Computed values

Task: estimate the PET-MAD, harmonic, on a structure that the potential relaxed and DFT didn't result for Bi2SO5 [P-1].
Answer: lowest optical phonon at Γ (negative if imaginary) by a learned potential 17 cm⁻¹, highest phonon at Γ without the LO shift by a learned potential 1133 cm⁻¹, lowest phonon among the waves that double the cell (negative if imaginary) by a learned potential -8 cm⁻¹, most imaginary phonon (negative, or 0 if there is none) by a learned potential -8 cm⁻¹ and top of the phonon spectrum by a learned potential 1137 cm⁻¹

Q: What does PET-MAD, harmonic, on a structure that the potential relaxed and DFT didn't give for AsHfMg2 [Pm]?
A: The lowest optical phonon at Γ (negative if imaginary) by a learned potential is 8 cm⁻¹, the highest phonon at Γ without the LO shift by a learned potential is 290 cm⁻¹, the lowest phonon among the waves that double the cell (negative if imaginary) by a learned potential is -64 cm⁻¹, the most imaginary phonon (negative, or 0 if there is none) by a learned potential is -64 cm⁻¹ and the top of the phonon spectrum by a learned potential is 290 cm⁻¹.

Q: What does PET-MAD, harmonic, on a structure that the potential relaxed and DFT didn't give for Ba2MoN2 [C2/m]?
A: The lowest optical phonon at Γ (negative if imaginary) by a learned potential is 37 cm⁻¹, the highest phonon at Γ without the LO shift by a learned potential is 818 cm⁻¹, the lowest phonon among the waves that double the cell (negative if imaginary) by a learned potential is -9 cm⁻¹, the most imaginary phonon (negative, or 0 if there is none) by a learned potential is -9 cm⁻¹ and the top of the phonon spectrum by a learned potential is 834 cm⁻¹.

Q: What does PET-MAD, harmonic, on a structure that the potential relaxed and DFT didn't give for Cl6GeInRb [P-1]?
A: The lowest optical phonon at Γ (negative if imaginary) by a learned potential is 27 cm⁻¹, the highest phonon at Γ without the LO shift by a learned potential is 320 cm⁻¹, the lowest phonon among the waves that double the cell (negative if imaginary) by a learned potential is 14 cm⁻¹ and the top of the phonon spectrum by a learned potential is 338 cm⁻¹.

Q: What does a learned potential, harmonic, on a structure that the potential relaxed and DFT didn't give for CaAu3BiF2 [P21/m]?
A: The lowest optical phonon at Γ (negative if imaginary) by a learned potential is 3 cm⁻¹, the highest phonon at Γ without the LO shift by a learned potential is 460 cm⁻¹, the lowest phonon among the waves that double the cell (negative if imaginary) by a learned potential is 1 cm⁻¹, the most imaginary phonon (negative, or 0 if there is none) by a learned potential is 0 cm⁻¹, the top of the phonon spectrum by a learned potential is 467 cm⁻¹ and the mean phonon frequency by a learned potential is 158 cm⁻¹.

Q: What does PET-MAD, harmonic, on a structure that the potential relaxed and DFT didn't give for P2RuZr [Cmc21]?
A: The lowest optical phonon at Γ (negative if imaginary) by a learned potential is 135 cm⁻¹, the highest phonon at Γ without the LO shift by a learned potential is 437 cm⁻¹, the lowest phonon among the waves that double the cell (negative if imaginary) by a learned potential is -9 cm⁻¹ and the top of the phonon spectrum by a learned potential is 442 cm⁻¹.

Task: estimate the PET-OMat, harmonic, on a structure that the potential relaxed and DFT didn't result for Al3GeMn [Pmm2].
Answer: lowest optical phonon at Γ (negative if imaginary) by a learned potential 39 cm⁻¹, highest phonon at Γ without the LO shift by a learned potential 382 cm⁻¹, lowest phonon among the waves that double the cell (negative if imaginary) by a learned potential 15 cm⁻¹, most imaginary phonon (negative, or 0 if there is none) by a learned potential 0 cm⁻¹, top of the phonon spectrum by a learned potential 422 cm⁻¹ and mean phonon frequency by a learned potential 224 cm⁻¹

Task: estimate the PET-MAD, harmonic, on a structure that the potential relaxed and DFT didn't result for SrCaAgF5 [P4/nmm].
Answer: lowest optical phonon at Γ (negative if imaginary) by a learned potential 43 cm⁻¹, highest phonon at Γ without the LO shift by a learned potential 406 cm⁻¹, lowest phonon among the waves that double the cell (negative if imaginary) by a learned potential -5 cm⁻¹ and top of the phonon spectrum by a learned potential 407 cm⁻¹

Q: What does PET-MAD, harmonic, on a structure that the potential relaxed and DFT didn't give for Ag5O4P [P-1]?
A: The lowest optical phonon at Γ (negative if imaginary) by a learned potential is 9 cm⁻¹, the highest phonon at Γ without the LO shift by a learned potential is 1010 cm⁻¹, the lowest phonon among the waves that double the cell (negative if imaginary) by a learned potential is 4 cm⁻¹, the most imaginary phonon (negative, or 0 if there is none) by a learned potential is 0 cm⁻¹, the top of the phonon spectrum by a learned potential is 1010 cm⁻¹ and the mean phonon frequency by a learned potential is 290 cm⁻¹.

Q: What does PET-OMat, harmonic, on a structure that the potential relaxed and DFT didn't give for ScSi3Y3 [Pmc21]?
A: The lowest optical phonon at Γ (negative if imaginary) by a learned potential is 42 cm⁻¹, the highest phonon at Γ without the LO shift by a learned potential is 346 cm⁻¹, the lowest phonon among the waves that double the cell (negative if imaginary) by a learned potential is 21 cm⁻¹, the most imaginary phonon (negative, or 0 if there is none) by a learned potential is 0 cm⁻¹, the top of the phonon spectrum by a learned potential is 347 cm⁻¹ and the mean phonon frequency by a learned potential is 186 cm⁻¹.

Q: What does PET-MAD, harmonic, on a structure that the potential relaxed and DFT didn't give for GeHf2O6 [C2/c]?
A: The lowest optical phonon at Γ (negative if imaginary) by a learned potential is 75 cm⁻¹, the highest phonon at Γ without the LO shift by a learned potential is 808 cm⁻¹, the lowest phonon among the waves that double the cell (negative if imaginary) by a learned potential is 50 cm⁻¹, the most imaginary phonon (negative, or 0 if there is none) by a learned potential is 0 cm⁻¹, the top of the phonon spectrum by a learned potential is 854 cm⁻¹ and the mean phonon frequency by a learned potential is 396 cm⁻¹.

Q: What does PET-OMat, harmonic, on a structure that the potential relaxed and DFT didn't give for N3NiTi2V2 [P21/m]?
A: The lowest optical phonon at Γ (negative if imaginary) by a learned potential is 27 cm⁻¹, the highest phonon at Γ without the LO shift by a learned potential is 754 cm⁻¹, the lowest phonon among the waves that double the cell (negative if imaginary) by a learned potential is 13 cm⁻¹, the most imaginary phonon (negative, or 0 if there is none) by a learned potential is 0 cm⁻¹, the top of the phonon spectrum by a learned potential is 754 cm⁻¹ and the mean phonon frequency by a learned potential is 339 cm⁻¹.

Q: What does PET-MAD, harmonic, on a structure that the potential relaxed and DFT didn't give for YGe3N5 [P21/c]?
A: The lowest optical phonon at Γ (negative if imaginary) by a learned potential is 79 cm⁻¹, the highest phonon at Γ without the LO shift by a learned potential is 932 cm⁻¹, the lowest phonon among the waves that double the cell (negative if imaginary) by a learned potential is 25 cm⁻¹, the most imaginary phonon (negative, or 0 if there is none) by a learned potential is 0 cm⁻¹, the top of the phonon spectrum by a learned potential is 943 cm⁻¹ and the mean phonon frequency by a learned potential is 430 cm⁻¹.

Task: estimate the a learned potential, harmonic, on a structure that the potential relaxed and DFT didn't result for Bi2O3 [P21].
Answer: lowest optical phonon at Γ (negative if imaginary) by a learned potential 25 cm⁻¹, highest phonon at Γ without the LO shift by a learned potential 590 cm⁻¹, lowest phonon among the waves that double the cell (negative if imaginary) by a learned potential -5 cm⁻¹ and top of the phonon spectrum by a learned potential 630 cm⁻¹

Task: estimate the PET-OMat, harmonic, on a structure that the potential relaxed and DFT didn't result for CaF2OPt [Pmm2].
Answer: lowest optical phonon at Γ (negative if imaginary) by a learned potential 21 cm⁻¹, highest phonon at Γ without the LO shift by a learned potential 675 cm⁻¹, lowest phonon among the waves that double the cell (negative if imaginary) by a learned potential 8 cm⁻¹, most imaginary phonon (negative, or 0 if there is none) by a learned potential 0 cm⁻¹, top of the phonon spectrum by a learned potential 684 cm⁻¹ and mean phonon frequency by a learned potential 269 cm⁻¹

Task: estimate the PET-MAD, harmonic, on a structure that the potential relaxed and DFT didn't result for LaN5Sr3W [P-1].
Answer: lowest optical phonon at Γ (negative if imaginary) by a learned potential 64 cm⁻¹, highest phonon at Γ without the LO shift by a learned potential 864 cm⁻¹, lowest phonon among the waves that double the cell (negative if imaginary) by a learned potential 37 cm⁻¹, most imaginary phonon (negative, or 0 if there is none) by a learned potential 0 cm⁻¹, top of the phonon spectrum by a learned potential 886 cm⁻¹ and mean phonon frequency by a learned potential 292 cm⁻¹

Task: estimate the PET-MAD, harmonic, on a structure that the potential relaxed and DFT didn't result for GeNb7 [F4132].
Answer: lowest optical phonon at Γ (negative if imaginary) by a learned potential 107 cm⁻¹, highest phonon at Γ without the LO shift by a learned potential 227 cm⁻¹, lowest phonon among the waves that double the cell (negative if imaginary) by a learned potential 60 cm⁻¹, most imaginary phonon (negative, or 0 if there is none) by a learned potential 0 cm⁻¹, top of the phonon spectrum by a learned potential 227 cm⁻¹ and mean phonon frequency by a learned potential 142 cm⁻¹

Task: estimate the PET-MAD, harmonic, on a structure that the potential relaxed and DFT didn't result for AlBi2CuS5 [Cmc21].
Answer: lowest optical phonon at Γ (negative if imaginary) by a learned potential 8 cm⁻¹, highest phonon at Γ without the LO shift by a learned potential 479 cm⁻¹, lowest phonon among the waves that double the cell (negative if imaginary) by a learned potential 4 cm⁻¹, most imaginary phonon (negative, or 0 if there is none) by a learned potential 0 cm⁻¹, top of the phonon spectrum by a learned potential 479 cm⁻¹ and mean phonon frequency by a learned potential 190 cm⁻¹

Task: estimate the PET-MAD, harmonic, on a structure that the potential relaxed and DFT didn't result for Ag4NiTe4 [P-1].
Answer: lowest optical phonon at Γ (negative if imaginary) by a learned potential 8 cm⁻¹, highest phonon at Γ without the LO shift by a learned potential 225 cm⁻¹, lowest phonon among the waves that double the cell (negative if imaginary) by a learned potential 4 cm⁻¹, most imaginary phonon (negative, or 0 if there is none) by a learned potential 0 cm⁻¹, top of the phonon spectrum by a learned potential 225 cm⁻¹ and mean phonon frequency by a learned potential 96 cm⁻¹

Q: What does PET-MAD, harmonic, on a structure that the potential relaxed and DFT didn't give for LaNbO3 [Pma2]?
A: The lowest optical phonon at Γ (negative if imaginary) by a learned potential is 14 cm⁻¹, the highest phonon at Γ without the LO shift by a learned potential is 628 cm⁻¹, the lowest phonon among the waves that double the cell (negative if imaginary) by a learned potential is 13 cm⁻¹, the most imaginary phonon (negative, or 0 if there is none) by a learned potential is 0 cm⁻¹, the top of the phonon spectrum by a learned potential is 643 cm⁻¹ and the mean phonon frequency by a learned potential is 321 cm⁻¹.

Q: What does PET-MAD, harmonic, on a structure that the potential relaxed and DFT didn't give for GeO5Ti2 [P21/c]?
A: The lowest optical phonon at Γ (negative if imaginary) by a learned potential is 59 cm⁻¹, the highest phonon at Γ without the LO shift by a learned potential is 780 cm⁻¹, the lowest phonon among the waves that double the cell (negative if imaginary) by a learned potential is 21 cm⁻¹ and the top of the phonon spectrum by a learned potential is 811 cm⁻¹.

Task: estimate the PET-OMat, harmonic, on a structure that the potential relaxed and DFT didn't result for O4SnTi2 [Pmma].
Answer: lowest optical phonon at Γ (negative if imaginary) by a learned potential -90 cm⁻¹, highest phonon at Γ without the LO shift by a learned potential 828 cm⁻¹, lowest phonon among the waves that double the cell (negative if imaginary) by a learned potential -90 cm⁻¹, most imaginary phonon (negative, or 0 if there is none) by a learned potential -90 cm⁻¹ and top of the phonon spectrum by a learned potential 839 cm⁻¹

Task: estimate the PET-MAD, harmonic, on a structure that the potential relaxed and DFT didn't result for Al4O5 [P21/c].
Answer: lowest optical phonon at Γ (negative if imaginary) by a learned potential 54 cm⁻¹, highest phonon at Γ without the LO shift by a learned potential 899 cm⁻¹, lowest phonon among the waves that double the cell (negative if imaginary) by a learned potential 18 cm⁻¹, most imaginary phonon (negative, or 0 if there is none) by a learned potential 0 cm⁻¹, top of the phonon spectrum by a learned potential 899 cm⁻¹ and mean phonon frequency by a learned potential 468 cm⁻¹

Task: estimate the PET-MAD, harmonic, on a structure that the potential relaxed and DFT didn't result for LaMg3N3 [C2/m].
Answer: lowest optical phonon at Γ (negative if imaginary) by a learned potential 42 cm⁻¹, highest phonon at Γ without the LO shift by a learned potential 656 cm⁻¹, lowest phonon among the waves that double the cell (negative if imaginary) by a learned potential 26 cm⁻¹, most imaginary phonon (negative, or 0 if there is none) by a learned potential 0 cm⁻¹, top of the phonon spectrum by a learned potential 689 cm⁻¹ and mean phonon frequency by a learned potential 343 cm⁻¹

Task: estimate the PET-MAD, harmonic, on a structure that the potential relaxed and DFT didn't result for Sn3Se5 [C2/m].
Answer: lowest optical phonon at Γ (negative if imaginary) by a learned potential 31 cm⁻¹, highest phonon at Γ without the LO shift by a learned potential 241 cm⁻¹, lowest phonon among the waves that double the cell (negative if imaginary) by a learned potential 11 cm⁻¹, most imaginary phonon (negative, or 0 if there is none) by a learned potential 0 cm⁻¹, top of the phonon spectrum by a learned potential 248 cm⁻¹ and mean phonon frequency by a learned potential 128 cm⁻¹

Task: estimate the a learned potential, harmonic, on a structure that the potential relaxed and DFT didn't result for La2MnNiO6 [R32].
Answer: lowest optical phonon at Γ (negative if imaginary) by a learned potential 30 cm⁻¹, highest phonon at Γ without the LO shift by a learned potential 690 cm⁻¹, lowest phonon among the waves that double the cell (negative if imaginary) by a learned potential 47 cm⁻¹, most imaginary phonon (negative, or 0 if there is none) by a learned potential 0 cm⁻¹, top of the phonon spectrum by a learned potential 693 cm⁻¹ and mean phonon frequency by a learned potential 326 cm⁻¹

Task: estimate the PET-MAD, harmonic, on a structure that the potential relaxed and DFT didn't result for Al2RuSi [P63/mmc].
Answer: lowest optical phonon at Γ (negative if imaginary) by a learned potential 116 cm⁻¹, highest phonon at Γ without the LO shift by a learned potential 377 cm⁻¹, lowest phonon among the waves that double the cell (negative if imaginary) by a learned potential 75 cm⁻¹, most imaginary phonon (negative, or 0 if there is none) by a learned potential 0 cm⁻¹, top of the phonon spectrum by a learned potential 442 cm⁻¹ and mean phonon frequency by a learned potential 258 cm⁻¹

Q: What does PET-OMat, harmonic, on a structure that the potential relaxed and DFT didn't give for CrRuTe3 [Pm]?
A: The lowest optical phonon at Γ (negative if imaginary) by a learned potential is 10 cm⁻¹, the highest phonon at Γ without the LO shift by a learned potential is 236 cm⁻¹, the lowest phonon among the waves that double the cell (negative if imaginary) by a learned potential is 5 cm⁻¹, the most imaginary phonon (negative, or 0 if there is none) by a learned potential is 0 cm⁻¹, the top of the phonon spectrum by a learned potential is 240 cm⁻¹ and the mean phonon frequency by a learned potential is 141 cm⁻¹.

Task: estimate the PET-MAD, harmonic, on a structure that the potential relaxed and DFT didn't result for AlBCo [Pnma].
Answer: lowest optical phonon at Γ (negative if imaginary) by a learned potential 196 cm⁻¹, highest phonon at Γ without the LO shift by a learned potential 601 cm⁻¹, lowest phonon among the waves that double the cell (negative if imaginary) by a learned potential 119 cm⁻¹, most imaginary phonon (negative, or 0 if there is none) by a learned potential 0 cm⁻¹, top of the phonon spectrum by a learned potential 640 cm⁻¹ and mean phonon frequency by a learned potential 359 cm⁻¹

Q: What does PET-MAD, harmonic, on a structure that the potential relaxed and DFT didn't give for GeS6Ti2Zn [Imma]?
A: The lowest optical phonon at Γ (negative if imaginary) by a learned potential is 46 cm⁻¹, the highest phonon at Γ without the LO shift by a learned potential is 392 cm⁻¹, the lowest phonon among the waves that double the cell (negative if imaginary) by a learned potential is 34 cm⁻¹, the most imaginary phonon (negative, or 0 if there is none) by a learned potential is 0 cm⁻¹, the top of the phonon spectrum by a learned potential is 394 cm⁻¹ and the mean phonon frequency by a learned potential is 206 cm⁻¹.

Q: What does PET-MAD, harmonic, on a structure that the potential relaxed and DFT didn't give for AgAs3Ni3 [P21/m]?
A: The lowest optical phonon at Γ (negative if imaginary) by a learned potential is 16 cm⁻¹, the highest phonon at Γ without the LO shift by a learned potential is 297 cm⁻¹, the lowest phonon among the waves that double the cell (negative if imaginary) by a learned potential is -8 cm⁻¹, the most imaginary phonon (negative, or 0 if there is none) by a learned potential is -8 cm⁻¹ and the top of the phonon spectrum by a learned potential is 297 cm⁻¹.

Task: estimate the PET-MAD, harmonic, on a structure that the potential relaxed and DFT didn't result for Al3S6Y [C2/c].
Answer: lowest optical phonon at Γ (negative if imaginary) by a learned potential 83 cm⁻¹, highest phonon at Γ without the LO shift by a learned potential 507 cm⁻¹, lowest phonon among the waves that double the cell (negative if imaginary) by a learned potential 53 cm⁻¹, most imaginary phonon (negative, or 0 if there is none) by a learned potential 0 cm⁻¹, top of the phonon spectrum by a learned potential 553 cm⁻¹ and mean phonon frequency by a learned potential 259 cm⁻¹